Computed values

formula, space group, system, method, remark, result
Cu1 In4 Pt2, "R-3m, rhombohedral", "silver on the platinum site, substitution level 1/8", DFT (LDA), doubtful: it includes the strain energy of another functional's geometry, substitution energy 1.22 eV
Ag2 Pd3 Pt1, -, "slab cut parallel to the (001) plane, thickness ≈ 8 Å, indices referred to the ordered cell, Cd substituted for the outermost Ag", DFT (r2SCAN), -, density of states within about 0.2 eV of the Fermi level 0.831 states/eV per atom
Ba2PdSn6, P-3m1, -, hybrid DFT (HSE06), doubtful: it includes the strain energy of another functional's geometry, formation energy -0.57 eV/atom
antimony monophosphide, "R3m, rhombohedral", "freestanding sheet, 3L", TPSS, doubtful, work function 3.75 eV
Hf4Zr2C5, R-3m, -, r2SCAN+SOC, -, density of states within about 0.4 eV of the Fermi level 0.360 states/eV per atom
Na2LiCa6N3Se3, C2/m, -, DFT (r2SCAN), -, density 3.186 g/cm³; mean distance to the nearest neighbour 2.415 Å; lattice constant a 11.05 Å; lattice constant b 6.747 Å; lattice constant c 8.033 Å; β of the conventional cell 94.86 °
Ag8 Sn3, "C2/m, monoclinic", "(100) surface, 9.1 Å thick film", HISS, doubtful, density of states within about 0.2 eV of the Fermi level 0.287 states/eV per atom
MgAgAs-type TiPtGe, -, -, hybrid DFT (HSE06), -, calculated band gap 1.65 eV